First-principles data

compound & space group & method & volume [Å³ per atom] \\
\hline
Cu6 In1 Sn1 & Fm$\bar{3}$m & MS2 & 13.5 \\
Hf1 Se2 Te2 Ti1 & P3m1 & rVV10 & 27.1 \\